Computed values

## Zn3GaB6PO12 (R3m, rhombohedral)
r²SCAN results
remark: signs depend on the cell's orientation
piezoelectric strain coefficient d15: 0.9 pC/N
piezoelectric strain coefficient d22: -0.6 pC/N
piezoelectric strain coefficient d31: 0.3 pC/N
piezoelectric strain coefficient d33: -0.3 pC/N

## MgVSiO5 (P1, triclinic)
r2SCAN+U and HSE06 results
remark: signs depend on the cell's orientation
piezoelectric strain coefficient d31: 2.7 pC/N
piezoelectric strain coefficient d32: 0.2 pC/N
piezoelectric strain coefficient d33: 14.0 pC/N
piezoelectric strain coefficient d34: -6.4 pC/N
piezoelectric strain coefficient d35: -22.5 pC/N
piezoelectric strain coefficient d36: 21.1 pC/N

## VOF (P21)
r2SCAN+U and HSE06 results
remark: signs depend on the cell's orientation
piezoelectric strain coefficient d34: -11.4 pC/N
piezoelectric strain coefficient d36: -1.0 pC/N

## Hf3SnO8 (P2, monoclinic)
r²SCAN results
remark: signs depend on the cell's orientation
piezoelectric strain coefficient d14: 6.0 pC/N
piezoelectric strain coefficient d16: 2.5 pC/N
piezoelectric strain coefficient d21: 0.1 pC/N
piezoelectric strain coefficient d22: -0.4 pC/N
piezoelectric strain coefficient d23: -0.3 pC/N
piezoelectric strain coefficient d25: 0.8 pC/N

## MgAl6O10 (Cm, monoclinic)
r²SCAN results
remark: signs depend on the cell's orientation
piezoelectric strain coefficient d31: 0.0 pC/N
piezoelectric strain coefficient d32: 0.0 pC/N
piezoelectric strain coefficient d33: -0.2 pC/N
piezoelectric strain coefficient d35: -0.2 pC/N

## Ba2YScS5 (Cmc21, orthorhombic)
r2SCAN+rVV10 and r2SCAN results
remark: signs depend on the cell's orientation
piezoelectric strain coefficient d15: 8.4 pC/N
piezoelectric strain coefficient d24: 2.5 pC/N
piezoelectric strain coefficient d31: -1.1 pC/N
piezoelectric strain coefficient d32: 0.9 pC/N
piezoelectric strain coefficient d33: 4.0 pC/N

## TiO(IO3)2 (Cmc21, orthorhombic)
r2SCAN+rVV10 and r2SCAN results
remark: signs depend on the cell's orientation
piezoelectric strain coefficient d15: 2.8 pC/N
piezoelectric strain coefficient d24: 1.3 pC/N
piezoelectric strain coefficient d31: 0.1 pC/N
piezoelectric strain coefficient d32: 1.9 pC/N
piezoelectric strain coefficient d33: 13.9 pC/N

## barium vanadium sulfide (Cc, monoclinic)
r2SCAN and HSE06 results
remark: signs depend on the cell's orientation
piezoelectric strain coefficient d11: -11.8 pC/N
piezoelectric strain coefficient d12: 3.6 pC/N
piezoelectric strain coefficient d13: -0.5 pC/N
piezoelectric strain coefficient d15: 18.3 pC/N
piezoelectric strain coefficient d24: -7.3 pC/N
piezoelectric strain coefficient d26: 0.1 pC/N